1. PtSi (space group Pnma, no. 62), randomly placed Pt vacancies, defect-to-lattice-site ratio 6.0:100, corresponding to 12% of the platinum positions: DFT (PBEsol) (remark: the perfect host distorts too) minimum interatomic distance r_min for Pt-Pt pairs 2.78 Å, d_min(Pt–Si) 2.32 Å, minimum interatomic distance r_min for Si-Si pairs 2.38 Å